DFT results

## Ti2VSi2Ge [Cmmm], neutral silicon vacancy, 36-site supercell, all Δμ = 0 relative to the elemental phases
DFT-LDA results
remark: doubtful: it includes the strain energy of another functional's geometry
formation energy: 2.3 eV

## FrTl2F7 [Cmmm], neutral fluorine vacancy (5-fold site), 30-site supercell, all Δμ = 0 relative to the elemental phases
r2SCAN meta-GGA results
formation energy: 3.0 eV

## Zn4S2SeTe [P3m1], neutral tellurium vacancy (site 1 of 2), 48-site supercell, all Δμ = 0 relative to the elemental phases
PET-OMAD-S (machine-learned potential) results
formation energy: 1.9 eV

## La4Sb3O4 [C2], neutral lanthanum vacancy (site 2 of 3), 33-site supercell, all Δμ = 0 relative to the elemental phases
BLYP results
remark: doubtful: it includes the strain energy of another functional's geometry
formation energy: 5.9 eV

## HgZn4S3Se2 [Imm2], neutral zinc vacancy (site 4 of 4), 30-site supercell, all Δμ = 0 relative to the elemental phases
HSE06 hybrid DFT results
remark: doubtful: it includes the strain energy of another functional's geometry
formation energy: 4.8 eV

## InGaF6 [P-31c], neutral F vacancy, 48-atom cell, from the pure elements
HSE06 hybrid DFT results
remark: doubtful: it includes the strain energy of another functional's geometry
formation energy: 5.6 eV

## RhAg8 [I4/mmm], neutral silver vacancy (next to 11 Ag and 1 Rh), rhodium-rich, 27 atoms/cell
PET-OMat-S (machine-learned potential) results
formation energy: 0.9 eV

## HfTi3Cu2 [P4mm], neutral titanium vacancy (12-fold site), 24-site supercell, all Δμ = 0 relative to the elemental phases
r2SCAN+rVV10+SOC results
formation energy: 3.1 eV